Compound; Case; Theory; Remark; Coadsorption energy E_co-ads of both molecules before they react, negative if bound [eV]; Overall reaction energy, from separated reactants to separated products [eV]; Reaction energy from separated reactants to separated products, best site found [eV]; Energy of the adsorbed products relative to the separated reactants, before desorption [eV]; Energy required to desorb both gaseous products [eV]
α-cristobalite SiO₂(101) with 4.9 Q3 silanols (single Si-OH) per nm²; "reaction O-Si(nPr)Cl2* + H2O + H2O → O-Si(nPr)Cl(OH)* + HCl + H2O (co-reactant's ligand exchange; following O-H* + Si(nPr)Cl3 → O-Si(nPr)Cl2* + HCl; the grafted Si is bonded to one O of the surface), lateral cell area of 1.63 nm²"; rev-vdW-DF2//r²SCAN+rVV10; not checked against measurements; -1.12; -0.19; -0.33; -0.99; 0.80